First-principles data

HfSSe (C2/m) by LDA (VWN) (remark: doubtful: the gap is so narrow that the bands may be inverted) → directionally averaged hole effective mass (harmonic mean) 0.248 m_0
Mg2Cd2CaZnS6 (Cm) by r²SCAN+D3(BJ)-ATM → ΔH_f -1.4 eV atom⁻¹
Nd2Ir2O7 (Fd-3m), +4.5% biaxial strain in the (001) plane by DFT (PBE) → net magnetization 0.6 μB per atom
ordered Ta0.25Nb0.75P (C2) by DFT (PBE) (remark: doubtful: it includes the strain energy of another functional's geometry) → ΔH_f -1.0 eV atom⁻¹
TaWMoN3 (Amm2) by r2SCAN meta-GGA → DOS near E_F (about ±0.2 eV) 0.447 states/eV per atom
NaAsF6 (sodium hexafluoroarsenate) (R-3) by DFT (PBE) (remark: without LO-TO splitting) → highest Γ-point phonon frequency 645 cm-1
ordered In0.625Al0.375P (R3m), R3m order with 25% unlike pairs by GFN1-xTB (tight binding) → V/N 25 A^3/atom
MnFe (P4/mmm), -4.5% biaxial strain in the (100) plane, other dimensions held by PET-OMat-S (machine-learned potential) → lowest q = 0 optical phonon frequency ν_opt (minus sign if imaginary) 210.8 cm-1